Simulation summary

With PBEsol+DMFT, we obtain for cubic Rh1 Sb1 Se1 (P2₁3, #198) (under 10 GPa pressure) a largest lasting moment of a d shell in the paramagnet of 0.000 μB and a largest instantaneous moment of a d shell of 1.143 μB.